According to TASK, an As vacancy near the Al2O3/cation-terminated In0.5Ga0.5As(001) interface (at 4.9 Å into In0.5Ga0.5As off interface 1, the cation-terminated In0.5Ga0.5As (001) upper face bordering Al2O3, with bonds to 2 Ga and 2 In) (remark: one site in one model; one charge is only metastable; not converged with the cell's size; the same calculation in HSE06 missed its lab check) has a transition level above valence band of In0.5Ga0.5As (+3/+2) of -0.37 eV.